Calculated properties

compound	functional	remark	relative energy of substitutional Re, referenced to the most stable Re state there [eV]	energy of the Re–vacancy pair on the Ru lattice sites above the Re ground-state configuration there [eV]
Re diffusion in bulk hcp Ru	DFT-r2SCAN	this method missed its lab check	0.00	2.83